Relaxed structures from a DFT study of Si on C's site at the Si core of the basal 30° Shockley partial in SiC (P63mc)

They can include metastable forms and reference structures, such as a clean host or a free molecule. Learned potentials proposed many of the starting structures, and made any amorphous part.

The defect in the dipole's cell (C447Si449), relaxed in r2SCAN:
896
Lattice="19.1785 -20.1684 -0.681 18.2296 20.1684 0.7312 0 0 12.3107" pbc="T T T"
Si 26.061 -2.037 -0.025
Si 11.867 0.264 0.046
C 24.358 -2.801 0.134
Si 20.804 -2.198 0.127
C 15.391 -0.33 0.086
C 17.275 -17.955 0.193
Si 20.837 -17.333 0.197
C 20.888 -15.443 0.249
C 20.892 -5.353 0.238
Si 19.099 -4.728 0.226
C 19.041 -2.833 0.155
Si 15.486 -2.219 0.192
C 15.555 -15.431 0.286
Si 19.115 -14.809 0.26
C 19.141 -12.914 0.29
C 24.501 -12.932 0.313
Si 15.586 -12.286 0.324
Si 20.925 -12.291 0.291
C 15.592 -10.402 0.324
C 20.93 -10.4 0.301
Si 17.369 -9.771 0.301
Si 22.712 -9.767 0.321
C 17.36 -7.879 0.283
C 22.703 -7.865 0.314
Si 15.581 -7.26 0.297
Si 20.916 -7.245 0.281
C 15.559 -5.375 0.27
C 26.255 -5.371 0.323
Si 13.779 -4.756 0.31
Si 24.464 -4.706 0.262
C 13.738 -2.863 0.275
Si 10.249 -2.319 0.337
C 13.807 -12.899 0.364
C 10.257 -10.389 0.426
C 26.286 -10.413 0.381
Si 12.037 -9.773 0.375
Si 28.072 -9.781 0.449
C 12.033 -7.892 0.355
Si 10.253 -7.285 0.417
Si 26.269 -7.257 0.37
C 10.249 -5.413 0.421
C 28.067 -7.872 0.477
Si 8.479 -4.785 0.495
C 8.486 -2.907 0.535
C 31.687 -5.356 0.601
Si 29.911 -4.704 0.556
C 30.018 -2.8 0.596
Si 8.667 0.247 0.591
C 3.224 -2.845 0.667
Si 5.001 -2.222 0.651
Si 31.805 -2.19 0.676
C 5.076 -0.328 0.749
C 31.901 -0.291 0.837
Si 3.328 0.312 0.778
Si 35.43 0.323 0.84
Si 30.173 0.379 0.907
C 3.427 2.201 0.874
Si 7.051 2.785 0.938
C 8.848 2.113 0.989
C 30.214 2.267 1.019
Si 33.745 2.849 0.962
C 7.09 4.682 0.996
Si 5.303 5.334 0.964
Si 7.111 7.853 1.039
Si 28.482 2.975 1.142
Si 10.698 5.293 1.121
Si 32.021 5.38 1.068
C 10.691 7.207 1.123
C 28.491 4.831 1.163
Si 26.71 5.423 1.239
C 26.709 7.3 1.231
Si 12.474 7.848 1.204
Si 28.488 7.907 1.172
C 12.469 9.746 1.214
Si 24.927 10.4 1.227
C 24.93 12.281 1.223
C 24.993 2.264 1.315
C 12.497 4.682 1.258
C 23.18 4.758 1.32
Si 16.076 5.349 1.327
Si 21.402 5.376 1.341
C 16.052 7.245 1.283
C 21.383 7.267 1.309
Si 17.828 7.876 1.304
Si 23.154 7.899 1.283
C 17.819 9.765 1.292
C 23.15 9.778 1.265
Si 14.252 10.386 1.262
Si 19.598 10.4 1.292
C 14.261 12.287 1.282
C 19.607 12.293 1.3
Si 12.481 12.916 1.251
Si 17.832 12.914 1.309
Si 23.16 12.909 1.27
C 17.859 14.804 1.341
C 23.176 14.791 1.301
Si 16.089 15.438 1.341
Si 21.413 15.431 1.338
Si 25.062 0.368 1.434
C 14.339 2.189 1.421
C 19.703 2.218 1.425
Si 12.523 2.785 1.353
Si 17.915 2.838 1.425
Si 23.219 2.871 1.369
C 17.864 4.727 1.357
C 16.145 17.334 1.403
Si 17.932 17.964 1.419
C 23.334 -0.292 1.521
Si 19.8 0.323 1.531
C 18.01 19.859 1.497
C 18.053 -0.32 1.572
Si 14.448 0.298 1.599
C 19.934 -17.959 1.722
Si 18.17 -17.328 1.741
C 16.387 -2.846 1.73
C 21.716 -2.82 1.69
Si 27.24 -2.671 1.744
Si 18.142 -2.209 1.683
Si 23.485 -2.178 1.681
C 12.66 -0.352 1.693
C 18.217 -15.439 1.794
Si 16.449 -14.803 1.825
Si 21.793 -14.817 1.797
C 21.818 -12.919 1.828
Si 18.252 -12.289 1.834
Si 23.605 -12.299 1.849
C 18.259 -10.401 1.838
Si 20.038 -9.768 1.837
C 14.693 -7.88 1.845
C 20.028 -7.872 1.822
Si 18.246 -7.252 1.814
C 18.221 -5.364 1.778
C 23.579 -5.332 1.813
Si 16.437 -4.739 1.791
Si 21.776 -4.716 1.771
Si 12.825 -2.234 1.806
C 16.472 -12.911 1.854
Si 12.925 -12.272 1.913
C 12.928 -10.396 1.906
C 23.607 -10.404 1.867
Si 14.702 -9.77 1.866
Si 25.39 -9.774 1.912
C 25.383 -7.866 1.918
Si 12.912 -7.266 1.882
Si 23.596 -7.234 1.857
C 12.892 -5.379 1.866
Si 27.199 -4.88 1.899
Si 11.113 -4.758 1.943
Si 9.365 -9.773 1.974
C 9.363 -7.898 1.961
Si 7.59 -7.276 2.022
Si 28.991 -7.269 2.038
C 7.599 -5.401 2.045
C 11.065 -2.832 1.95
C 29.02 -5.388 2.059
Si 5.84 -4.75 2.105
Si 7.666 -2.26 2.117
Si 32.593 -4.724 2.165
C 5.878 -2.857 2.164
C 32.654 -2.822 2.237
Si 2.353 -2.209 2.218
Si 29.308 -2.062 2.203
C 7.828 -0.368 2.195
Si 34.45 -2.2 2.272
C 2.424 -0.314 2.295
Si 0.673 0.319 2.318
Si 6.027 0.286 2.277
C 34.535 -0.304 2.37
Si 32.779 0.334 2.409
Si 27.646 0.53 2.359
C 6.126 2.173 2.445
Si 4.345 2.818 2.43
C 29.35 -0.212 2.474
C 32.852 2.224 2.498
C 4.395 4.71 2.487
Si 9.78 2.725 2.619
Si 31.101 2.873 2.567
C 9.791 4.643 2.625
C 31.129 4.759 2.614
Si 8.001 5.305 2.559
C 8.008 7.216 2.584
C 27.624 2.362 2.703
Si 29.372 5.422 2.694
C 29.377 7.299 2.703
Si 9.794 7.842 2.652
C 9.79 9.746 2.68
Si 11.579 10.376 2.747
Si 25.853 2.92 2.825
C 25.829 4.794 2.797
Si 13.395 5.327 2.799
Si 24.054 5.4 2.843
C 13.376 7.228 2.76
C 18.72 7.256 2.849
C 24.043 7.285 2.82
Si 15.155 7.864 2.81
Si 20.493 7.887 2.845
Si 25.818 7.906 2.776
C 15.146 9.757 2.807
C 20.486 9.772 2.829
C 25.816 9.779 2.758
Si 16.928 10.393 2.829
Si 22.263 10.404 2.809
C 11.59 12.273 2.775
C 16.937 12.29 2.843
C 22.27 12.291 2.811
Si 15.159 12.913 2.832
Si 20.498 12.915 2.84
C 11.606 2.134 2.896
C 22.352 2.235 2.928
Si 15.237 2.824 2.949
C 15.19 4.713 2.867
C 20.525 4.739 2.892
Si 18.743 5.362 2.889
C 15.188 14.806 2.866
C 20.521 14.801 2.871
Si 18.755 15.435 2.89
C 18.802 17.329 2.949
C 26.027 -0.196 3.018
Si 22.437 0.34 3.044
C 17.034 2.207 2.973
Si 20.572 2.851 2.95
C 15.399 -0.334 3.129
C 20.691 -0.309 3.09
Si 17.144 0.311 3.086
C 19.039 -2.833 3.236
Si 20.801 -2.197 3.211
C 17.275 -17.955 3.272
Si 20.839 -17.334 3.272
C 20.889 -15.444 3.327
Si 19.115 -14.809 3.337
C 15.56 -5.376 3.344
C 20.891 -5.353 3.318
Si 19.099 -4.728 3.305
C 13.739 -2.867 3.331
C 24.379 -2.791 3.29
Si 15.486 -2.222 3.256
Si 11.79 0.254 3.294
C 15.556 -15.431 3.364
C 13.808 -12.9 3.442
C 19.141 -12.914 3.368
C 24.499 -12.928 3.391
Si 15.586 -12.286 3.401
Si 20.925 -12.291 3.368
C 15.592 -10.402 3.399
C 20.931 -10.4 3.378
Si 17.369 -9.771 3.378
Si 22.712 -9.767 3.399
C 12.033 -7.892 3.432
C 17.36 -7.879 3.358
C 22.703 -7.865 3.392
Si 15.581 -7.261 3.374
Si 20.916 -7.245 3.359
Si 13.78 -4.758 3.382
Si 24.473 -4.697 3.357
C 10.257 -10.387 3.505
C 26.287 -10.413 3.462
Si 12.037 -9.773 3.451
Si 28.072 -9.782 3.531
Si 10.253 -7.286 3.485
Si 26.275 -7.251 3.482
C 10.247 -5.416 3.491
C 26.267 -5.357 3.458
Si 26.117 -2.053 3.462
C 28.069 -7.874 3.557
Si 8.476 -4.791 3.584
Si 29.909 -4.71 3.632
C 8.474 -2.918 3.646
Si 10.228 -2.317 3.597
C 31.686 -5.356 3.68
C 3.224 -2.845 3.739
Si 5.003 -2.222 3.72
C 30.015 -2.804 3.75
Si 31.804 -2.185 3.81
C 5.085 -0.328 3.793
Si 3.332 0.311 3.836
Si 8.594 0.261 3.841
Si 35.433 0.323 3.921
C 3.43 2.201 3.949
C 31.89 -0.287 3.95
Si 30.143 0.389 4.029
Si 7.037 2.8 4.023
Si 33.745 2.849 4.042
Si 5.3 5.339 4.043
C 8.812 2.137 4.085
C 30.22 2.265 4.12
C 7.082 4.692 4.075
Si 32.022 5.38 4.148
Si 7.111 7.853 4.118
C 10.217 -0.508 4.16
Si 28.478 2.931 4.228
C 28.488 4.806 4.244
Si 10.7 5.293 4.196
C 10.691 7.207 4.201
Si 28.488 7.91 4.25
C 12.502 4.686 4.329
Si 26.713 5.42 4.317
C 26.71 7.299 4.308
Si 12.475 7.847 4.285
C 12.469 9.745 4.297
C 23.15 9.779 4.342
Si 14.252 10.386 4.341
Si 24.927 10.402 4.304
C 24.93 12.283 4.299
Si 12.481 12.915 4.328
Si 23.16 12.91 4.345
C 24.986 2.287 4.398
Si 12.536 2.795 4.425
Si 23.214 2.879 4.447
C 17.862 4.726 4.435
C 23.177 4.763 4.398
Si 16.074 5.348 4.405
Si 21.401 5.379 4.418
C 16.051 7.245 4.362
C 21.382 7.269 4.386
Si 17.827 7.876 4.382
Si 23.153 7.899 4.36
C 17.819 9.765 4.37
Si 19.598 10.399 4.37
C 14.261 12.287 4.363
C 19.607 12.292 4.378
Si 17.832 12.914 4.388
C 17.859 14.804 4.42
C 23.177 14.792 4.374
Si 16.09 15.437 4.421
Si 21.414 15.431 4.413
Si 25.091 0.406 4.512
C 14.355 2.191 4.493
C 19.698 2.218 4.504
Si 17.911 2.837 4.503
C 16.146 17.333 4.485
Si 17.933 17.964 4.499
C 23.348 -0.28 4.59
Si 19.788 0.322 4.611
C 18.012 19.859 4.578
C 12.845 -0.367 4.749
C 18.034 -0.319 4.652
Si 14.533 0.297 4.66
C 19.937 -17.96 4.799
Si 18.172 -17.329 4.819
C 16.375 -2.842 4.809
C 21.701 -2.819 4.778
Si 18.133 -2.208 4.762
Si 23.46 -2.17 4.777
C 18.218 -15.439 4.872
Si 16.449 -14.803 4.903
Si 21.79 -14.813 4.876
C 16.471 -12.91 4.932
C 21.816 -12.917 4.906
Si 18.252 -12.289 4.912
Si 23.604 -12.299 4.928
C 18.258 -10.401 4.916
C 23.606 -10.404 4.946
Si 14.707 -9.776 4.943
Si 20.037 -9.769 4.914
C 14.704 -7.893 4.923
C 20.026 -7.873 4.899
Si 18.243 -7.252 4.892
Si 23.593 -7.237 4.937
C 12.926 -5.418 4.943
C 18.217 -5.364 4.855
C 23.575 -5.34 4.893
Si 16.432 -4.737 4.869
Si 21.775 -4.717 4.851
Si 12.87 -2.261 4.88
Si 12.925 -12.272 4.991
C 12.929 -10.394 4.983
Si 25.39 -9.775 4.995
C 9.365 -7.89 5.04
C 25.379 -7.871 5.006
Si 12.929 -7.285 4.959
Si 11.153 -4.838 5.017
Si 27.185 -4.667 4.985
C 11.165 -3.009 5.019
C 27.195 -2.736 4.953
Si 9.366 -9.769 5.052
Si 7.589 -7.277 5.101
Si 28.966 -7.23 5.112
C 7.591 -5.405 5.125
C 28.976 -5.32 5.132
Si 5.83 -4.756 5.184
Si 32.595 -4.726 5.245
C 5.845 -2.87 5.243
Si 7.603 -2.252 5.199
Si 29.033 -2.14 5.238
C 32.672 -2.831 5.329
Si 2.361 -2.209 5.295
C 7.615 -0.359 5.295
Si 34.457 -2.2 5.357
C 2.443 -0.314 5.372
C 34.543 -0.304 5.45
Si 0.681 0.318 5.396
Si 5.93 0.302 5.369
C 29.172 -0.252 5.517
Si 32.792 0.336 5.484
C 6.102 2.187 5.525
Si 4.335 2.83 5.51
C 32.857 2.226 5.58
Si 31.106 2.877 5.649
C 4.388 4.718 5.566
Si 8.003 5.306 5.636
Si 9.8 2.738 5.687
C 9.797 4.65 5.702
C 31.132 4.761 5.695
C 8.009 7.217 5.662
Si 9.794 7.843 5.731
C 27.589 2.379 5.777
Si 29.374 5.424 5.763
C 13.375 7.226 5.84
C 29.378 7.3 5.777
C 9.789 9.748 5.759
C 25.817 9.782 5.835
Si 11.571 10.388 5.824
C 10.243 -0.516 5.897
Si 25.835 2.942 5.901
C 15.188 4.712 5.948
C 25.823 4.809 5.878
Si 13.392 5.324 5.88
Si 24.05 5.407 5.921
C 18.72 7.257 5.927
C 24.042 7.289 5.898
Si 15.154 7.864 5.889
Si 20.493 7.887 5.923
Si 25.818 7.908 5.853
C 15.146 9.757 5.886
C 20.487 9.772 5.907
Si 16.927 10.393 5.907
Si 22.263 10.404 5.887
C 11.572 12.297 5.851
C 16.936 12.289 5.922
C 22.271 12.293 5.889
Si 15.159 12.913 5.911
Si 20.499 12.916 5.917
C 15.189 14.804 5.944
C 20.523 14.802 5.949
C 25.943 -0.278 6.044
C 11.637 2.153 5.955
C 22.35 2.237 6.006
Si 15.232 2.823 6.029
Si 20.571 2.852 6.028
C 20.525 4.74 5.969
Si 18.743 5.363 5.966
Si 18.756 15.436 5.968
C 18.806 17.331 6.027
Si 22.441 0.344 6.112
Si 27.59 0.559 6.138
C 17.031 2.207 6.055
C 15.389 -0.33 6.24
C 20.693 -0.308 6.164
Si 11.867 0.264 6.201
Si 17.138 0.313 6.184
C 19.034 -2.833 6.314
C 24.419 -2.799 6.34
Si 15.484 -2.219 6.346
Si 20.794 -2.197 6.29
C 17.276 -17.955 6.351
Si 20.838 -17.333 6.352
C 15.556 -15.431 6.443
C 20.889 -15.443 6.405
Si 19.115 -14.808 6.416
C 19.141 -12.913 6.446
Si 20.925 -12.291 6.446
C 17.359 -7.879 6.437
Si 20.913 -7.246 6.437
C 15.558 -5.375 6.425
C 20.888 -5.355 6.395
Si 19.097 -4.729 6.383
Si 24.466 -4.699 6.431
C 13.736 -2.863 6.429
Si 26.203 -2.136 6.379
C 13.807 -12.899 6.52
C 24.502 -12.931 6.468
Si 15.586 -12.286 6.48
C 15.592 -10.402 6.479
C 20.93 -10.4 6.456
C 26.289 -10.412 6.54
Si 12.037 -9.772 6.53
Si 17.368 -9.772 6.456
Si 22.711 -9.767 6.477
C 12.033 -7.891 6.511
C 22.7 -7.866 6.471
Si 15.58 -7.26 6.452
Si 26.28 -7.219 6.548
C 26.274 -5.307 6.514
Si 13.779 -4.756 6.465
Si 10.249 -2.319 6.492
C 10.258 -10.388 6.582
Si 28.071 -9.772 6.607
C 28.066 -7.858 6.634
Si 10.253 -7.285 6.572
C 10.249 -5.413 6.576
Si 8.479 -4.785 6.651
Si 29.897 -4.696 6.704
C 8.486 -2.907 6.691
Si 8.667 0.247 6.747
C 31.676 -5.349 6.756
C 3.225 -2.845 6.823
C 29.947 -2.797 6.772
Si 5.002 -2.222 6.806
Si 31.765 -2.189 6.856
C 5.077 -0.328 6.905
Si 3.329 0.312 6.934
C 31.886 -0.293 7
Si 35.432 0.323 7
C 3.428 2.202 7.03
Si 30.146 0.348 7.073
C 8.848 2.113 7.144
Si 7.051 2.785 7.093
Si 33.746 2.849 7.121
Si 5.304 5.335 7.119
C 30.205 2.247 7.184
C 7.09 4.682 7.151
Si 32.021 5.38 7.227
Si 7.113 7.854 7.196
Si 28.48 2.976 7.297
C 28.492 4.831 7.318
Si 10.698 5.294 7.278
C 10.691 7.208 7.28
Si 28.489 7.908 7.327
C 12.497 4.682 7.414
Si 26.712 5.43 7.394
C 16.052 7.246 7.439
C 26.71 7.304 7.386
Si 12.473 7.851 7.362
Si 23.153 7.9 7.439
C 12.466 9.752 7.373
C 17.819 9.766 7.448
C 23.15 9.779 7.421
Si 14.25 10.389 7.418
Si 19.598 10.4 7.448
Si 24.927 10.401 7.382
C 14.255 12.291 7.439
C 24.93 12.282 7.378
Si 12.474 12.923 7.406
Si 23.16 12.909 7.425
C 24.992 2.262 7.466
Si 12.523 2.785 7.509
Si 23.216 2.872 7.523
C 17.862 4.728 7.512
C 23.18 4.759 7.475
Si 16.075 5.35 7.482
Si 21.401 5.377 7.496
C 21.383 7.268 7.464
Si 17.827 7.877 7.459
C 19.607 12.293 7.456
Si 17.831 12.915 7.465
C 17.859 14.804 7.498
C 23.177 14.791 7.456
Si 16.089 15.438 7.499
Si 21.414 15.431 7.493
Si 25.062 0.361 7.582
C 14.338 2.189 7.577
C 19.698 2.22 7.581
Si 17.912 2.839 7.58
C 16.149 17.333 7.566
Si 17.934 17.964 7.578
C 18.047 -0.32 7.727
C 23.329 -0.291 7.674
Si 19.792 0.325 7.686
C 18.012 19.86 7.655
C 21.714 -2.822 7.845
Si 18.134 -2.209 7.838
Si 23.484 -2.178 7.837
C 12.66 -0.352 7.849
Si 14.448 0.298 7.754
C 19.936 -17.959 7.877
Si 18.172 -17.327 7.896
C 18.218 -15.438 7.949
C 18.218 -5.366 7.933
Si 16.435 -4.739 7.946
Si 21.773 -4.719 7.926
C 16.382 -2.846 7.885
Si 16.45 -14.802 7.98
Si 21.793 -14.817 7.953
C 16.472 -12.911 8.01
C 21.818 -12.918 7.983
Si 18.252 -12.289 7.989
Si 23.606 -12.298 8.005
C 18.258 -10.402 7.994
C 23.608 -10.402 8.022
Si 14.702 -9.77 8.021
Si 20.036 -9.77 7.992
C 14.693 -7.88 8.001
C 20.025 -7.874 7.977
Si 12.912 -7.265 8.037
Si 18.244 -7.253 7.969
Si 23.592 -7.235 8.013
C 12.892 -5.379 8.021
C 23.572 -5.339 7.969
C 27.204 -2.721 7.96
Si 12.825 -2.234 7.962
Si 12.925 -12.272 8.069
C 12.927 -10.395 8.061
Si 9.365 -9.773 8.13
Si 25.392 -9.767 8.067
C 9.363 -7.898 8.117
C 25.383 -7.856 8.073
Si 11.112 -4.758 8.098
Si 27.185 -4.657 8.056
C 11.065 -2.832 8.105
Si 7.59 -7.276 8.177
Si 28.964 -7.223 8.192
C 7.599 -5.401 8.2
C 28.974 -5.315 8.211
Si 5.84 -4.75 8.261
Si 32.585 -4.721 8.32
C 5.878 -2.857 8.319
Si 7.666 -2.26 8.272
Si 29.052 -2.157 8.309
C 32.641 -2.824 8.391
Si 2.356 -2.209 8.373
Si 34.442 -2.2 8.427
C 7.828 -0.368 8.35
Si 6.027 0.286 8.433
C 2.426 -0.314 8.45
C 34.528 -0.304 8.526
Si 0.675 0.32 8.474
Si 27.63 0.555 8.499
C 29.271 -0.289 8.616
Si 32.768 0.332 8.564
C 6.127 2.173 8.6
Si 4.346 2.818 8.585
C 4.395 4.711 8.643
C 32.849 2.222 8.654
Si 31.095 2.865 8.724
Si 8.002 5.305 8.714
C 8.009 7.215 8.739
Si 9.781 2.725 8.775
C 9.791 4.642 8.78
C 31.128 4.754 8.771
Si 9.793 7.846 8.808
C 9.788 9.753 8.835
C 27.616 2.374 8.86
C 25.828 4.802 8.948
Si 29.371 5.42 8.85
C 13.376 7.23 8.916
C 29.378 7.298 8.859
Si 25.818 7.907 8.932
C 25.816 9.78 8.913
Si 11.57 10.392 8.902
C 11.57 12.301 8.93
Si 25.848 2.933 8.971
C 15.189 4.713 9.022
C 20.523 4.74 9.047
Si 13.394 5.328 8.954
Si 18.742 5.363 9.044
Si 24.053 5.404 8.997
C 18.72 7.257 9.005
C 24.043 7.287 8.975
Si 15.154 7.866 8.966
Si 20.493 7.887 9
C 15.145 9.759 8.963
C 20.487 9.772 8.985
Si 16.927 10.394 8.985
Si 22.263 10.404 8.964
C 16.934 12.291 8.999
C 22.27 12.291 8.966
Si 15.155 12.915 8.988
Si 20.499 12.915 8.995
C 15.183 14.808 9.021
C 20.522 14.801 9.027
Si 18.756 15.435 9.045
C 26.039 -0.239 9.126
C 11.606 2.134 9.051
C 17.033 2.207 9.129
C 22.346 2.237 9.08
Si 15.236 2.824 9.104
Si 20.569 2.852 9.104
C 18.807 17.329 9.104
C 20.682 -0.309 9.24
Si 17.142 0.312 9.242
Si 22.425 0.342 9.19
C 15.398 -0.334 9.285
C 17.275 -17.954 9.425
Si 20.839 -17.333 9.428
C 19.031 -2.834 9.388
C 24.432 -2.786 9.403
Si 15.484 -2.222 9.412
Si 20.79 -2.198 9.357
Si 26.226 -2.116 9.395
Si 11.79 0.254 9.45
C 15.556 -15.43 9.518
C 20.889 -15.443 9.482
Si 19.115 -14.809 9.493
C 19.141 -12.914 9.523
C 24.499 -12.928 9.546
Si 20.925 -12.292 9.523
C 20.929 -10.401 9.533
Si 17.368 -9.772 9.533
C 17.36 -7.879 9.514
C 22.698 -7.869 9.545
Si 15.581 -7.261 9.53
Si 20.912 -7.247 9.513
C 15.559 -5.376 9.5
C 20.886 -5.357 9.47
Si 13.78 -4.758 9.538
Si 19.095 -4.729 9.459
Si 24.47 -4.693 9.503
C 13.737 -2.867 9.487
C 13.808 -12.899 9.596
Si 15.586 -12.286 9.556
C 15.592 -10.402 9.554
C 26.289 -10.413 9.613
Si 12.037 -9.773 9.606
Si 22.71 -9.769 9.554
C 12.033 -7.891 9.588
Si 10.253 -7.286 9.64
Si 26.279 -7.22 9.62
C 10.248 -5.416 9.646
C 26.273 -5.307 9.583
C 10.257 -10.387 9.66
Si 28.07 -9.772 9.684
C 28.065 -7.856 9.711
Si 8.477 -4.791 9.74
C 31.674 -5.349 9.835
Si 29.894 -4.696 9.789
C 8.474 -2.918 9.801
Si 10.228 -2.317 9.753
C 3.226 -2.845 9.895
C 29.94 -2.799 9.86
Si 5.003 -2.222 9.876
Si 31.758 -2.186 9.937
C 5.086 -0.328 9.948
Si 3.333 0.311 9.991
Si 8.594 0.261 9.996
C 31.864 -0.291 10.094
Si 35.432 0.324 10.073
C 3.43 2.201 10.104
Si 30.103 0.354 10.166
C 8.812 2.137 10.241
Si 7.037 2.8 10.178
Si 33.745 2.85 10.194
C 7.082 4.692 10.23
Si 5.3 5.34 10.198
C 10.217 -0.508 10.316
C 30.206 2.243 10.266
Si 32.022 5.381 10.301
Si 7.112 7.853 10.271
Si 28.473 2.927 10.387
C 28.486 4.803 10.4
Si 10.7 5.294 10.351
C 10.691 7.208 10.355
Si 12.473 7.851 10.438
Si 28.488 7.909 10.405
C 12.466 9.752 10.45
C 24.986 2.291 10.527
C 12.502 4.686 10.484
Si 26.712 5.419 10.472
C 16.052 7.245 10.516
C 21.382 7.269 10.541
C 26.71 7.298 10.464
Si 17.827 7.876 10.537
Si 23.153 7.9 10.516
C 17.819 9.765 10.525
C 23.15 9.779 10.498
Si 14.25 10.389 10.495
Si 19.598 10.4 10.525
Si 24.927 10.402 10.46
C 14.255 12.291 10.517
C 19.607 12.292 10.533
C 24.931 12.283 10.455
Si 12.473 12.923 10.484
Si 17.832 12.915 10.542
Si 23.161 12.909 10.501
C 23.177 14.792 10.529
Si 25.077 0.414 10.609
C 14.355 2.191 10.649
Si 12.536 2.795 10.58
Si 23.213 2.88 10.594
C 17.862 4.726 10.591
C 23.176 4.764 10.551
Si 16.074 5.348 10.56
Si 21.4 5.379 10.573
C 17.859 14.804 10.574
Si 16.09 15.438 10.574
Si 21.414 15.431 10.569
C 16.15 17.333 10.633
C 23.339 -0.281 10.722
C 19.699 2.218 10.66
Si 17.911 2.837 10.659
Si 17.935 17.964 10.651
C 18.011 19.86 10.731
C 18.034 -0.319 10.808
Si 14.533 0.298 10.817
Si 19.788 0.322 10.765
C 21.698 -2.822 10.907
Si 18.133 -2.208 10.916
Si 23.454 -2.173 10.883
C 12.845 -0.367 10.905
C 19.937 -17.96 10.954
Si 18.172 -17.328 10.973
C 18.218 -15.439 11.027
Si 21.79 -14.814 11.031
Si 18.243 -7.253 11.048
C 18.217 -5.364 11.011
C 23.572 -5.343 11.037
Si 16.432 -4.737 11.025
Si 21.773 -4.719 10.999
C 16.375 -2.842 10.964
C 27.179 -2.725 10.973
Si 12.87 -2.261 11.036
Si 16.449 -14.803 11.057
C 16.471 -12.91 11.087
C 21.816 -12.917 11.061
Si 12.925 -12.272 11.145
Si 18.252 -12.289 11.067
Si 23.604 -12.3 11.083
C 12.928 -10.394 11.138
C 18.258 -10.401 11.072
C 23.605 -10.406 11.1
Si 14.707 -9.776 11.099
Si 20.037 -9.769 11.07
Si 25.388 -9.778 11.138
C 14.704 -7.893 11.078
C 20.026 -7.873 11.055
C 25.376 -7.877 11.136
Si 12.929 -7.286 11.115
Si 23.591 -7.24 11.084
C 12.926 -5.418 11.099
Si 27.173 -4.662 11.13
Si 9.366 -9.769 11.208
C 9.365 -7.89 11.195
Si 11.153 -4.838 11.173
C 11.165 -3.009 11.175
Si 7.589 -7.277 11.256
Si 28.963 -7.225 11.272
C 7.591 -5.405 11.281
C 28.97 -5.312 11.294
Si 5.831 -4.756 11.339
Si 32.595 -4.725 11.395
C 5.846 -2.87 11.399
Si 7.603 -2.252 11.354
Si 29.025 -2.142 11.392
C 32.672 -2.829 11.45
Si 2.361 -2.209 11.45
Si 34.457 -2.2 11.495
C 7.615 -0.359 11.451
C 2.443 -0.314 11.526
Si 5.93 0.302 11.524
C 34.539 -0.304 11.597
Si 0.681 0.318 11.55
Si 32.787 0.337 11.626
C 29.166 -0.257 11.684
C 6.102 2.187 11.681
C 32.855 2.227 11.728
Si 4.335 2.83 11.666
C 4.388 4.718 11.721
Si 9.799 2.738 11.842
Si 31.104 2.877 11.791
C 31.131 4.761 11.843
Si 8.003 5.306 11.791
C 8.009 7.216 11.817
C 27.591 2.368 11.939
C 9.797 4.65 11.857
Si 29.373 5.424 11.918
C 29.378 7.299 11.932
Si 9.794 7.843 11.885
C 9.789 9.748 11.911
C 25.821 4.801 12.03
Si 13.393 5.324 12.035
C 13.375 7.226 11.993
Si 15.154 7.864 12.043
Si 25.818 7.907 12.008
C 15.146 9.757 12.039
C 25.817 9.781 11.991
Si 11.57 10.39 11.979
Si 22.263 10.404 12.042
C 11.57 12.3 12.008
C 22.271 12.293 12.044
C 10.243 -0.516 12.053
C 25.898 -0.204 12.141
C 11.637 2.153 12.11
Si 25.835 2.931 12.051
C 15.188 4.712 12.103
C 20.526 4.739 12.124
Si 18.744 5.362 12.121
Si 24.05 5.404 12.076
C 18.721 7.256 12.082
C 24.042 7.287 12.053
Si 20.493 7.887 12.078
C 20.487 9.772 12.063
Si 16.927 10.393 12.062
C 16.936 12.289 12.076
Si 15.159 12.913 12.065
Si 20.499 12.915 12.072
C 15.189 14.805 12.097
C 20.523 14.802 12.104
Si 18.756 15.436 12.122
C 17.032 2.207 12.211
C 22.357 2.236 12.158
Si 15.233 2.823 12.185
Si 20.574 2.85 12.182
C 18.806 17.331 12.181
C 20.699 -0.309 12.316
Si 17.14 0.312 12.34
Si 22.448 0.34 12.26
Si 27.581 0.544 12.301
